First-principles data

Calculations on a Zn atom (bonded to 4 O; 3.46 Å from the defect) at an O vacancy holding one H (charge -1; as H on metal; the missing O was bonded to 2 Ga and 1 Zn; nearest metals Ga at 1.6 Å, Ga at 1.7 Å, Zn at 2.1 Å, Zn at 2.6 Å and Zn at 3.5 Å) in a-GaZnO (Ga:Zn = 1:2) with LAK on r2SCAN geometries (remark: such values missed their lab check; a learned potential made the glass; metals trap two of the electrons, and in HSE06 such forms are almost never as stable as charge +1) yield a ⁶⁷Zn quadrupole coupling constant (C_Q) of -24.0 MHz. With LAK on r2SCAN geometries, we obtain for a Zn atom (bonded to 4 O; 4.00 Å from the defect) at an O vacancy (charge 0; the missing O was bonded to 1 In, 1 Ga and 2 Zn; nearest metals In at 1.7 Å, Zn at 1.9 Å, Zn at 2.1 Å, Ga at 2.6 Å and In at 3.3 Å) in amorphous InGaZnO4 (remark: such values missed their lab check; a learned potential made the glass) a ⁶⁷Zn quadrupole coupling constant (C_Q) of 16.3 MHz. With DFT (r2SCAN), we obtain for a Zn atom (bonded to 4 O at 1.94 to 2.05 Å) in amorphous In-Zn oxide (In:Zn = 1:2) (defect-free, quenched sample 1) (remark: such values missed their lab check; a learned potential made the glass) a ⁶⁷Zn quadrupole coupling constant (C_Q) of 19.8 MHz and an EFG asymmetry parameter η of 0.34. With DFT (r2SCAN), we obtain for a Zn atom (bonded to 4 O at 1.92 to 2.11 Å) in amorphous indium gallium zinc oxide with an atomic ratio of In:Ga:Zn = 5:1:3 (defect-free, melt-quenched sample 4) (remark: such values missed their lab check; a learned potential made the glass) a ⁶⁷Zn quadrupole coupling constant (C_Q) of 25.5 MHz and an EFG asymmetry parameter η of 0.07. With DFT (r2SCAN), we obtain for a Zn atom (bonded to 4 O; 3.20 Å from the defect) at interstitial H (charge -1; as a hydroxyl; nearest metals Ga at 2.5 Å, In at 2.8 Å, Zn at 2.8 Å, Zn at 3.2 Å and Ga at 3.3 Å) in amorphous In-Ga-Zn oxide (In:Ga:Zn = 3:1:2) (remark: such values missed their lab check; a learned potential made the glass; it may ionize in a larger cell; metals trap two of the electrons, and in HSE06 such forms are almost never as stable as charge +1) a ⁶⁷Zn quadrupole coupling constant (C_Q) of 11.4 MHz and an EFG asymmetry parameter η of 0.47. With LAK on r2SCAN geometries, we obtain for a Zn atom (bonded to 4 O at 1.93 to 2.05 Å) in amorphous indium gallium zinc oxide with an atomic ratio of In:Ga:Zn = 2:3:1 (defect-free, melt-quenched sample 2) (remark: such values missed their lab check; a learned potential made the glass) a ⁶⁷Zn quadrupole coupling constant (C_Q) of 23.1 MHz. Calculations on a Zn atom (bonded to 5 O at 1.96 to 2.15 Å) in amorphous indium gallium zinc oxide with an atomic ratio of In:Ga:Zn = 4:2:3 (defect-free, melt-quenched sample 6) with HSE06 on r2SCAN geometries (remark: such values missed their lab check; a learned potential made the glass) yield a ⁶⁷Zn quadrupole coupling constant (C_Q) of 25.6 MHz. Calculations on a Zn atom (bonded to 4 O and 1 H; to 4 O without the defect; 2.01 Å from the defect) at interstitial H (charge -1; as H on metal; nearest metals In at 1.9 Å, Zn at 2.0 Å, In at 2.0 Å, Ga at 3.2 Å and In at 3.5 Å) in amorphous In-Ga-Zn oxide (In:Ga:Zn = 4:1:1) with LAK on r2SCAN geometries (remark: such values missed their lab check; a learned potential made the glass; usually not the lowest form at this charge) yield a ⁶⁷Zn quadrupole coupling constant (C_Q) of -16.7 MHz. Calculations on a Zn atom (bonded to 4 O; to 5 O without the defect; 2.50 Å from the defect) at an O vacancy (charge +2; the missing O was bonded to 1 Ga and 3 Zn; nearest metals Zn at 2.0 Å, Zn at 2.5 Å, Zn at 2.7 Å, Ga at 2.8 Å and Ga at 3.1 Å) in amorphous indium gallium zinc oxide with an atomic ratio of In:Ga:Zn = 1:3:6 with LAK on r2SCAN geometries (remark: such values missed their lab check; a learned potential made the glass; includes a lasting rearrangement of the glass) yield a ⁶⁷Zn quadrupole coupling constant (C_Q) of 37.0 MHz. With DFT (r2SCAN), we obtain for a Zn atom (bonded to 4 O; to 5 O without the defect; 3.02 Å from the defect) at an O vacancy holding two H (charge +2; as one H on metal and a hydroxyl; the missing O was bonded to 1 In and 3 Zn; nearest metals Zn at 1.9 Å, Zn at 1.9 Å, In at 2.4 Å, Zn at 2.5 Å and Zn at 3.0 Å) in a-InZnO (In:Zn = 1:3) (remark: such values missed their lab check; a learned potential made the glass) a ⁶⁷Zn quadrupole coupling constant (C_Q) of 17.4 MHz and an EFG asymmetry parameter η of 0.27. With DFT (r2SCAN), we obtain for a Zn atom (neighbours O at 1.98, 2.04 and 2.09 Å; H at 1.68 Å; nearest metal Zn at 2.98 Å; 1.6 Å from the defect) at an O vacancy holding one H (charge +1; as H on metal; the missing O was bonded to 2 Ga and 2 Zn; nearest metals Zn at 1.6 Å, Zn at 1.9 Å, Ga at 3.1 Å, Zn at 3.1 Å and Ga at 3.2 Å) in a-GaZnO (Ga:Zn = 1:1) (remark: such values missed their lab check; a learned potential made the glass; includes a lasting rearrangement of the glass) a ⁶⁷Zn quadrupole coupling constant (C_Q) of 8.1 MHz and an EFG asymmetry parameter η of 0.25. With HSE06 on r2SCAN geometries, we obtain for a Zn atom (bonded to 4 O at 1.92 to 2.03 Å) in amorphous indium gallium zinc oxide with an atomic ratio of In:Ga:Zn = 5:1:6 (defect-free, melt-quenched sample 2) (remark: such values missed their lab check; a learned potential made the glass) a ⁶⁷Zn quadrupole coupling constant (C_Q) of 27.4 MHz. Calculations on a Zn atom (bonded to 5 O at 1.95 to 2.44 Å) in amorphous indium gallium zinc oxide with an atomic ratio of In:Ga:Zn = 1:1:2 (defect-free, melt-quenched sample 1) with DFT (r2SCAN) (remark: such values missed their lab check; a learned potential made the glass) yield a ⁶⁷Zn quadrupole coupling constant (C_Q) of -20.1 MHz and an EFG asymmetry parameter η of 0.25. Calculations on a Zn atom (bonded to 5 O at 1.96 to 2.49 Å) in amorphous In-Ga-Zn oxide (In:Ga:Zn = 2:1:2) (defect-free, quenched sample 4) with HSE06 on r2SCAN geometries (remark: such values missed their lab check; a learned potential made the glass) yield a ⁶⁷Zn quadrupole coupling constant (C_Q) of -20.8 MHz. Calculations on a Zn atom (bonded to 4 O; 3.64 Å from the defect) at an O vacancy (charge +2; the missing O was bonded to 1 In and 2 Zn; nearest metals Zn at 2.2 Å, Zn at 2.3 Å, In at 2.4 Å, Zn at 3.1 Å and In at 3.1 Å) in amorphous In-Ga-Zn oxide (In:Ga:Zn = 2:1:3) with LAK on r2SCAN geometries (remark: such values missed their lab check; a learned potential made the glass) yield a ⁶⁷Zn quadrupole coupling constant (C_Q) of 20.4 MHz. Calculations on a Zn atom (bonded to 4 O at 1.92 to 2.12 Å) in amorphous In-Ga-Zn oxide (In:Ga:Zn = 2:2:1) (defect-free, quenched sample 3) with HSE06 on r2SCAN geometries (remark: such values missed their lab check; a learned potential made the glass; the sign means little, as η is near 1) yield a ⁶⁷Zn quadrupole coupling constant (C_Q) of 23.9 MHz. With LAK on r2SCAN geometries, we obtain for a Zn atom (bonded to 4 O; 3.73 Å from the defect) at an O vacancy (charge +2; the missing O was bonded to 2 In and 1 Zn; nearest metals In at 2.0 Å, In at 2.1 Å, Zn at 2.8 Å, Zn at 3.3 Å and Zn at 3.5 Å) in a-InZnO (In:Zn = 1:1) (remark: such values missed their lab check; a learned potential made the glass) a ⁶⁷Zn quadrupole coupling constant (C_Q) of -17.9 MHz. Calculations on a Zn atom (neighbours O at 1.91, 1.91 and 1.99 Å; nearest metal Zn at 2.91 Å; 3.92 Å from the defect) at an O vacancy (charge +2; the missing O was bonded to 2 In, 1 Ga and 1 Zn; nearest metals In at 1.9 Å, Zn at 2.0 Å, Ga at 2.4 Å, In at 2.6 Å and Zn at 3.2 Å) in amorphous In-Ga-Zn oxide (In:Ga:Zn = 1:1:4) with DFT (r2SCAN) (remark: such values missed their lab check; a learned potential made the glass) yield a ⁶⁷Zn quadrupole coupling constant (C_Q) of 43.9 MHz and an EFG asymmetry parameter η of 0.51. With HSE06 on r2SCAN geometries, we obtain for a Zn atom (bonded to 4 O; 3.22 Å from the defect) at interstitial H (charge -1; as H on metal; nearest metals Zn at 1.6 Å, Zn at 1.8 Å, Zn at 2.6 Å, Ga at 2.9 Å and Zn at 3.2 Å) in a-GaZnO (Ga:Zn = 1:5) (remark: such values missed their lab check; a learned potential made the glass; usually not the lowest form at this charge) a ⁶⁷Zn quadrupole coupling constant (C_Q) of -19.9 MHz. Calculations on a Zn atom (bonded to 4 O; 3.61 Å from the defect) at interstitial H (charge -1; as H on metal; nearest metals Ga at 1.6 Å, Zn at 2.1 Å, Ga at 2.7 Å, Ga at 3.1 Å and Ga at 3.2 Å) in amorphous indium gallium zinc oxide with an atomic ratio of In:Ga:Zn = 1:2:1 with HSE06 on r2SCAN geometries (remark: such values missed their lab check; a learned potential made the glass; usually not the lowest form at this charge; includes a lasting rearrangement of the glass) yield a ⁶⁷Zn quadrupole coupling constant (C_Q) of 36.0 MHz. With DFT (r2SCAN), we obtain for a Zn atom (bonded to 4 O at 1.95 to 2.01 Å) in amorphous In-Zn oxide (In:Zn = 2:1) (defect-free, quenched sample 1) (remark: such values missed their lab check; a learned potential made the glass) a ⁶⁷Zn quadrupole coupling constant (C_Q) of 14.0 MHz and an EFG asymmetry parameter η of 0.74. Calculations on a Zn atom (bonded to 4 O at 1.93 to 2.02 Å) in amorphous indium gallium zinc oxide with an atomic ratio of In:Ga:Zn = 1:3:2 (defect-free, melt-quenched sample 7) with r2SCAN with semicore states (remark: such values missed their lab check; a learned potential made the glass) yield a ⁶⁷Zn quadrupole coupling constant (C_Q) of 23.7 MHz.